Simulation summary

Within DFT-PBEsol, an I atom occupying a Te lattice site (site 2 of 4) in a sheet of TaMoTe₄ (site fraction 1/24) is found to have a substitution energy E_sub of -0.21 eV.
Within MACE-MPA-0 (machine-learned potential), an Au atom occupying a Zn lattice site in Ba₂ZnO₃ (C2/c) (site fraction 1/4) is found to have a substitution energy E_sub of 2.87 eV.
Within BLYP, a Cl atom occupying a Te lattice site in ordered SnS₀.₅SeTe₀.₅ (C2/m) (site fraction 1/4) (remark: doubtful: it includes the strain energy of another functional's geometry) is found to have a substitution energy E_sub of -1.27 eV.
An In atom occupying a Si lattice site in SrNiSi₂ (R3̄m) (site fraction 1/16) was studied in vdW-DF2, where its substitution energy E_sub equals 0.74 eV.
Within DFT-HSE06, a Sn atom occupying an As lattice site (site 2 of 2) in Ga₆PAs₅ (P31m) (site fraction 1/15) (remark: doubtful: it includes the strain energy of another functional's geometry) is found to have a substitution energy E_sub of 2.22 eV.
Within DFT-r2SCAN, a C atom occupying a S lattice site in Cu₂ZnSnS₄ (I4̄) (site fraction 1/16) is found to have a substitution energy E_sub of 4.26 eV.
Within MACE-MPA-0 (machine-learned potential), a Sn atom occupying a Sb lattice site (site 3 of 3) in Ga₂AlAsSb₂ (P2) (site fraction 1/8) is found to have a substitution energy E_sub of 0.55 eV.
Within DFT-HSE06, As substituting for Ge (9-fold site) in WCoGe (P31m) (1 in 9) (remark: doubtful: the cells may be in different spin or electronic states, so their differences needn't come from the stated change) is found to have a substitution energy E_sub of -0.29 eV.